Computed values

formula & space group & method & remark & compression modulus [GPa] & lab value \\
\hline
Na4HF3 & Pm-3m & AFQMC & - & 43 & - \\
WHfTiO6 & P1 & PBEsol & - & 34 & - \\
tetragonal zircon bismuth orthovanadate & - & PET-OMAD-S (machine-learned potential) & - & 117 & BiVO4 (C2/c): bulk modulus 150 GPa \\
BaCu2AsP & I4mm & PBEsol & - & 70 & - \\
KSr2NSe & P4/mmm & PBEsol & - & 40 & - \\
IrPt2Fe & Pmmm & HSE06 & not the ground state; doubtful & 255 & - \\
In3AlSbP3 & Pm & PBEsol & - & 61 & - \\
BaMg2AgAl & I4mm & PBEsol & - & 40 & - \\
ordered GaP0.8Sb0.2 & R3m & GFN1-xTB (tight binding) & - & 66 & - \\
Sc4PTe4 & C2/m & PET-MAD-S 1.6 (machine-learned potential) & - & 50 & - \\
TaTi2W3 & Amm2 & PBEsol & - & 218 & - \\
SrLiBi & P-6m2 & PET-OMat-S (machine-learned potential) & - & 27 & - \\
NbTi3Si4 & Pm & SevenNet-l3i5 (machine-learned potential) & - & 159 & - \\
Hg2AlBiO6 & R3 & PBEsol & - & 118 & - \\
CaMg2SbAs & P3m1 & PBEsol & - & 47 & - \\
Pt2Mo-type MoNi2 & - & r²SCAN & - & 254 & - \\
LaIrGe & P4/nmm & PET-OMat-S (machine-learned potential) & - & 65 & - \\
Ag2ZnSiS3Se & Cm & PBEsol & - & 69 & - \\
Li4AgAu3Se4 & C2/m & HSE06 & doubtful: it relaxed to a cell whose proportions differ from the given one's by over 8% & 32 & - \\
BaCa2As2 & P-3m1 & r²SCAN & - & 39 & - \\
Mg8SeSTe6 & Pm & PBEsol & - & 40 & - \\
Al2NP & R3m & vdW-DF2 & - & 101 & - \\
MgZn2As2 & P-3m1 & PET-OMat-S (machine-learned potential) & - & 55 & - \\
ZrNb2W3 & P4/mmm & HSE06 & - & 216 & - \\